First-principles data

At the HSEsol level, a thin (100)-oriented layer of SrScIn (~7 Å thick, indexed on the ordered crystal's axes) shows a N(E) within ~0.2 eV of E_F of 0.689 states/eV per atom. At the PBEsol level, the (100) MnGe₂ surface (I4/mcm) (t_film = 11.7 Å) shows a N(E) within ~0.2 eV of E_F of 0.860 states/eV per atom, a DOS spin polarization near E_F of -10.72 % and a highest spin magnetic moment among all atomic sites of 1.754 μ_B. At the HSE06 level, Ca₂Au₂Al (C2/c) shows a N(E) within ~0.2 eV of E_F of 0.448 states/eV per atom. According to PBEsol, the (110) CaYPt₂ surface (Fm3̄m) (t_film = 12.1 Å) (remark: doubtful) has a N(E) within ~0.2 eV of E_F of 0.547 states/eV per atom.